Computed values

formula	symmetry	functional	formation energy from the elements [eV per atom]
KGa(SO4)2	P-3	hybrid DFT (HSE06)	-1.70